formula, space group, case, theory, remark, result
gas-phase ion-pair formation e⁻ + SiEt(NMe2) → SiEt⁻ + NMe2⁺ (rearranged) + e⁻, -, -, B2GP-PLYP-D3(BJ)//ωB97X-D3(BJ), not checked against measurements, thermochemical threshold energy at 0 K 8.91 eV
bare Cu(100), -, "ordered monolayer of the alcohol C10H5F17O (R-OH → RO* + ½ H2, R = 1H,1H,2H,2H-perfluorodecyl), 2.25 molecules per nm², 1 per cell", rev-vdW-DF2, this kind of calculation missed its lab check; such changes were mostly too negative, change in work function on coating -0.51 eV
reaction CH3OH* → CH3* + OH* on Rh(211) precovered with 1.7 (MeCp) per nm², -, 1.78 nm² cell, harmonic transition-state theory on optB88-vdW//rev-vdW-DF2, "the same calculation in rev-vdW-DF2 missed its lab check on clean surfaces' barriers; the layer has a lower arrangement that the search missed; a lower path, on which other bonds change too, may exist", "log10 of the forward rate constant in s⁻¹ (200 °C) -3.3; log10 of the forward rate constant in s⁻¹ (300 °C) -0.5; log10 of the forward rate constant in s⁻¹ (400 °C) 1.5; log10 of the backward rate constant in s⁻¹ (300 °C, per site at unit coverages) -9.2; log10 of the reaction probability per collision from the gas (300 °C, if the layer doesn't block it) -9.3"
the reaction TaBr5* → TaBr4* + Br* on Si-terminated TaSi2(10-12) precovered with 6.5 I per nm², -, 1.53 nm² cell, rev-vdW-DF2, "this method missed its lab check on clean surfaces' barriers; the surface itself rearranges; the layer rearranges into a higher form than its reference, and a lower one may exist; the search may have missed a lower arrangement of the layer; only an estimate, as no saddle converged", energy of the transition state relative to the gas-phase reactant 0.97 eV
monoclinic HfO2, P21/c, "La on Hf's site, charge +2, spin 3/2, about C1 symmetry, nucleus: Hf with 7 O at 2.00 to 2.31 Å, 7.45 Å from the atom with the most spin", DD-PBE0 on HSE06 geometries, "a lower, rearranged state exists; the isotropic part lacks core polarization", isotropic ¹⁷⁷Hf hyperfine coupling a -7.65 MHz; axial ¹⁷⁷Hf hyperfine coupling b (A∥ = a + 2b) 0.40 MHz
oxidation of the Si-Si bond in the silicon cluster model Si(SiH3)3-SiH3 by aqueous H2O2/NH3, -, "3 further explicit waters, etchant at 1 mol/L, its parts already together, multistep oxidation", LC-ωPBE-D3(BJ)/SMD//B3LYP-D4, this method missed its lab check; the vibrations don't confirm a saddle, "Gibbs energy of the first transition state relative to the separated reactants (Si-O forms, 25 °C) 64.7 kJ/mol"
C (carbon), Fd-3m, "vacancy–O complex (V_C–O_C), net spin 2 μB at charge 0 and 3 μB at charge -1", r²SCAN, the spin is unsure; this method missed its lab check, transition level above valence band (0/-1) 2.33 eV; transition level below conduction band (0/-1) 2.03 eV
TiSi2, Cmcm, "Pt migration by the vacancy mechanism, on Ti's site, paired with a vacancy of Ti, axes a < c < b, rich limits set by the pure elements or spontaneous vacancies, ignoring other compounds", r²SCAN, this method missed its lab check; diffusion in real samples may be far faster, activation energy of diffusion with equilibrium vacancies (Ti-rich) 6.46 eV; activation energy of diffusion with equilibrium vacancies (Si-rich) 5.05 eV
gas-phase ion-pair formation e⁻ + YCl3(PMe3) → YCl2(PMe3)⁺ + Cl⁻ + e⁻, -, -, B2GP-PLYP-D3(BJ)//ωB97X-D3(BJ), not checked against measurements, thermochemical threshold energy at 0 K 7.49 eV
WN (tungsten mononitride), Pm-3m, In hopping between interstitial positions, optB86b-vdW on r²SCAN geometries, not checked against measurements, migration barrier (in all three dimensions) 5.44 eV; solution energy at the highest saddle (against bulk In) 9.69 eV
interstitial O2 in an amorphous In–Ga–Zn oxide with atomic ratio In:Ga:Zn = 1:1:2, -, "at a site beside a void where it rests at charge 0 as a triplet O2 molecule, with O bonded to no metal, and O bonded to no metal", DD-PBE0, "a learned potential made the glass; not checked against measurements, and a related check on crystals missed; one site in one model; includes a lasting rearrangement of the glass", effective correlation energy U 0.09 eV
hafnon (hafnium(IV) silicate), -, "vacancy–Y complex (V_O–Y_Hf), charge 0, spin 1/2, about Cs symmetry", r²SCAN on HSE06 geometries, this charge is never the stable one, net spin on all the Hf atoms 0.06 electrons; net spin on all the O atoms 0.33 electrons; net spin on all the Si atoms 0.55 electrons; net spin on all the Y atoms 0.06 electrons